Computed values

1. orthorhombic Au₃Y₂Ge (Pmm2): r2SCAN (remark: metallic, and in good metals electrons carry most of the heat) K/G 2.70, vl 3.72 km/s, S-wave velocity VS 1.85 km/s, average sound velocity 2.08 km/s, Debye temperature θD 224 K, amorphous limit of the lattice thermal conductivity 0.54 W/(m·K)
2. monoclinic Y₆As₅S (C2/m): r2SCAN (remark: metallic, and in good metals electrons carry most of the heat) K/G 1.42, vl 5.50 km/s, S-wave velocity VS 3.31 km/s, average sound velocity 3.66 km/s, Debye temperature θD 377 K, amorphous limit of the lattice thermal conductivity 0.81 W/(m·K)
3. monoclinic GaFeF₅ (C2/m): r²SCAN+U K/G 1.34, vl 4.97 km/s, S-wave velocity VS 3.04 km/s, average sound velocity 3.36 km/s, Debye temperature θD 430 K, amorphous limit of the lattice thermal conductivity 1.1 W/(m·K)
4. orthorhombic PbBaGeO₄ (P2₁2₁2₁): r2SCAN K/G 1.90, vl 3.72 km/s, S-wave velocity VS 2.07 km/s, average sound velocity 2.30 km/s, Debye temperature θD 264 K, amorphous limit of the lattice thermal conductivity 0.65 W/(m·K)
5. hexagonal Bi₂CrHf₆ (P-62m): r2SCAN (remark: metallic, and in good metals electrons carry most of the heat) K/G 2.07, vl 3.68 km/s, S-wave velocity VS 1.99 km/s, average sound velocity 2.22 km/s, Debye temperature θD 237 K, amorphous limit of the lattice thermal conductivity 0.54 W/(m·K)
6. cubic AlAuPdTi (F-43m): r2SCAN (remark: metallic, and in good metals electrons carry most of the heat) K/G 6.31, vl 4.47 km/s, S-wave velocity VS 1.62 km/s, average sound velocity 1.84 km/s, Debye temperature θD 218 K, amorphous limit of the lattice thermal conductivity 0.68 W/(m·K)
7. orthorhombic Co₂P (Pnma): r2SCAN (remark: metallic, and in good metals electrons carry most of the heat) K/G 2.36, vl 6.43 km/s, S-wave velocity VS 3.34 km/s, average sound velocity 3.74 km/s, Debye temperature θD 507 K, amorphous limit of the lattice thermal conductivity 1.5 W/(m·K)
8. orthorhombic PtMgY (Pnma): r2SCAN (remark: metallic, and in good metals electrons carry most of the heat) K/G 2.87, vl 4.06 km/s, S-wave velocity VS 1.98 km/s, average sound velocity 2.23 km/s, Debye temperature θD 239 K, amorphous limit of the lattice thermal conductivity 0.58 W/(m·K)
9. orthorhombic InPt₂Ca₆ (Immm): r2SCAN (remark: metallic, and in good metals electrons carry most of the heat) K/G 1.99, vl 3.65 km/s, S-wave velocity VS 2.00 km/s, average sound velocity 2.23 km/s, Debye temperature θD 217 K, amorphous limit of the lattice thermal conductivity 0.45 W/(m·K)
10. tetragonal LaRh₂GeBi (P4/nmm): r2SCAN (remark: metallic, and in good metals electrons carry most of the heat) K/G 3.25, vl 4.11 km/s, S-wave velocity VS 1.92 km/s, average sound velocity 2.16 km/s, Debye temperature θD 233 K, amorphous limit of the lattice thermal conductivity 0.58 W/(m·K)
11. tetragonal IrNiBaSi₂ (I-4m2): r2SCAN (remark: metallic, and in good metals electrons carry most of the heat) K/G 2.04, vl 4.06 km/s, S-wave velocity VS 2.21 km/s, average sound velocity 2.46 km/s, Debye temperature θD 270 K, amorphous limit of the lattice thermal conductivity 0.64 W/(m·K)
12. CaMgAu2 (P4/mmm): r2SCAN (remark: metallic, and in good metals electrons carry most of the heat) K/G 2.67, vl 3.37 km/s, S-wave velocity VS 1.68 km/s, average sound velocity 1.89 km/s, Debye temperature θD 205 K, amorphous limit of the lattice thermal conductivity 0.50 W/(m·K)
13. tetragonal RhLaN (P4₂/mmc): r2SCAN (remark: metallic, and in good metals electrons carry most of the heat) K/G 3.06, vl 5.08 km/s, S-wave velocity VS 2.42 km/s, average sound velocity 2.73 km/s, Debye temperature θD 310 K, amorphous limit of the lattice thermal conductivity 0.80 W/(m·K)
14. tetragonal PtRhSrSi₂ (I-4m2): r2SCAN (remark: metallic, and in good metals electrons carry most of the heat) K/G 2.17, vl 4.42 km/s, S-wave velocity VS 2.36 km/s, average sound velocity 2.64 km/s, Debye temperature θD 300 K, amorphous limit of the lattice thermal conductivity 0.74 W/(m·K)
15. orthorhombic Al₂CaSr₂Ge₂ (Immm): r2SCAN (remark: metallic, and in good metals electrons carry most of the heat) K/G 1.44, vl 4.90 km/s, S-wave velocity VS 2.94 km/s, average sound velocity 3.25 km/s, Debye temperature θD 322 K, amorphous limit of the lattice thermal conductivity 0.66 W/(m·K)
16. hexagonal Cu₄PdY (P-6m2): r2SCAN (remark: metallic, and in good metals electrons carry most of the heat) K/G 2.84, vl 4.82 km/s, S-wave velocity VS 2.36 km/s, average sound velocity 2.65 km/s, Debye temperature θD 318 K, amorphous limit of the lattice thermal conductivity 0.86 W/(m·K)
17. rhombohedral Zr₂CSe (R3m): r2SCAN (remark: metallic, and in good metals electrons carry most of the heat) K/G 1.42, vl 6.70 km/s, S-wave velocity VS 4.04 km/s, average sound velocity 4.47 km/s, Debye temperature θD 523 K, amorphous limit of the lattice thermal conductivity 1.3 W/(m·K)
18. tetragonal W₄NbTa₄ (I4/mmm): r2SCAN (remark: metallic, and in good metals electrons carry most of the heat) K/G 3.61, vl 4.45 km/s, S-wave velocity VS 2.00 km/s, average sound velocity 2.26 km/s, Debye temperature θD 262 K, amorphous limit of the lattice thermal conductivity 0.71 W/(m·K)
19. hexagonal ZnPdSr (P6₃/mmc): r2SCAN (remark: metallic, and in good metals electrons carry most of the heat) K/G 2.56, vl 3.70 km/s, S-wave velocity VS 1.88 km/s, average sound velocity 2.10 km/s, Debye temperature θD 217 K, amorphous limit of the lattice thermal conductivity 0.50 W/(m·K)
20. tetragonal Rh₄HfCaSi₄ (P4/mmm): r2SCAN (remark: metallic, and in good metals electrons carry most of the heat) K/G 1.81, vl 6.07 km/s, S-wave velocity VS 3.42 km/s, average sound velocity 3.80 km/s, Debye temperature θD 452 K, amorphous limit of the lattice thermal conductivity 1.1 W/(m·K)
21. orthorhombic PtNiTi₂ (Pmmn): r2SCAN (remark: metallic, and in good metals electrons carry most of the heat) K/G 3.65, vl 4.99 km/s, S-wave velocity VS 2.23 km/s, average sound velocity 2.52 km/s, Debye temperature θD 305 K, amorphous limit of the lattice thermal conductivity 0.87 W/(m·K)
22. monoclinic GaCo₂Fe₈ (C2/m): r2SCAN (remark: metallic, and in good metals electrons carry most of the heat) K/G 1.99, vl 5.99 km/s, S-wave velocity VS 3.28 km/s, average sound velocity 3.66 km/s, Debye temperature θD 479 K, amorphous limit of the lattice thermal conductivity 1.3 W/(m·K)
23. BaSr5Mg6 (Cmmm): r2SCAN (remark: metallic, and in good metals electrons carry most of the heat) K/G 1.73, vl 3.63 km/s, S-wave velocity VS 2.08 km/s, average sound velocity 2.31 km/s, Debye temperature θD 205 K, amorphous limit of the lattice thermal conductivity 0.38 W/(m·K)
24. Na2Ti3O7 (P21/m): r2SCAN K/G 2.26, vl 6.94 km/s, S-wave velocity VS 3.66 km/s, average sound velocity 4.09 km/s, Debye temperature θD 531 K, amorphous limit of the lattice thermal conductivity 1.5 W/(m·K)
25. tetragonal In₂MgSc₂ (P4/mbm): r2SCAN (remark: metallic, and in good metals electrons carry most of the heat) K/G 1.80, vl 4.78 km/s, S-wave velocity VS 2.70 km/s, average sound velocity 3.01 km/s, Debye temperature θD 312 K, amorphous limit of the lattice thermal conductivity 0.69 W/(m·K)
26. monoclinic SnIr₂Ca₂ (C2/c): r2SCAN (remark: metallic, and in good metals electrons carry most of the heat) K/G 2.28, vl 4.02 km/s, S-wave velocity VS 2.11 km/s, average sound velocity 2.36 km/s, Debye temperature θD 250 K, amorphous limit of the lattice thermal conductivity 0.58 W/(m·K)
27. trigonal Ac₂SiBr₂ (P-3m1): r²SCAN+rVV10 K/G 1.67, vl 2.82 km/s, S-wave velocity VS 1.63 km/s, average sound velocity 1.81 km/s, Debye temperature θD 163 K, amorphous limit of the lattice thermal conductivity 0.31 W/(m·K)
28. tetragonal AlIn₃Sr (I4mm): r2SCAN (remark: metallic, and in good metals electrons carry most of the heat) K/G 2.57, vl 3.52 km/s, S-wave velocity VS 1.78 km/s, average sound velocity 2.00 km/s, Debye temperature θD 198 K, amorphous limit of the lattice thermal conductivity 0.44 W/(m·K)
29. tetragonal Mo₅V₂Ti (I4/mmm): r2SCAN (remark: metallic, and in good metals electrons carry most of the heat) K/G 3.44, vl 6.10 km/s, S-wave velocity VS 2.79 km/s, average sound velocity 3.15 km/s, Debye temperature θD 381 K, amorphous limit of the lattice thermal conductivity 1.1 W/(m·K)
30. tetragonal AgF₂ (I4/mcm): r2SCAN K/G 3.49, vl 3.88 km/s, S-wave velocity VS 1.77 km/s, average sound velocity 1.99 km/s, Debye temperature θD 247 K, amorphous limit of the lattice thermal conductivity 0.72 W/(m·K)
31. cubic BiRhTh (F-43m): r²SCAN+rVV10 K/G 2.53, vl 3.89 km/s, S-wave velocity VS 1.98 km/s, average sound velocity 2.22 km/s, Debye temperature θD 224 K, amorphous limit of the lattice thermal conductivity 0.50 W/(m·K)
32. rhombohedral VKCs₂F₆ (R-3m): r²SCAN+U K/G 2.08, vl 3.95 km/s, S-wave velocity VS 2.14 km/s, average sound velocity 2.38 km/s, Debye temperature θD 268 K, amorphous limit of the lattice thermal conductivity 0.65 W/(m·K)